Within HSE06+D3, CoTiO3 (space group R-3) (remark: D3 may have made this false; the highest polar mode's) is found to have a long-wavelength transverse optical (TO) phonon frequency of 712 cm⁻¹.

zincblende ZnS was studied in r2SCAN+rVV10, where its E$_f$ equals -0.97 eV/atom. Measurements on ZnS (F-43m) find a formation enthalpy of -203 kJ/mol (β).

Within PBE0, Bi3(TeO6)(BO3) (space group P63) is found to have a calculated VBM–CBM gap of 4.82 eV.

Within r2SCAN+D3, Tl4Ta2S11 (space group P-1) is found to have a lattice parameter along the a axis of 7.742 Å, a lattice parameter b of 8.890 Å, a cell length c of 13.269 Å, an angle between the b and c axes of 72.90 degrees, a unit-cell angle β of 88.83 degrees and a γ of 85.87 degrees.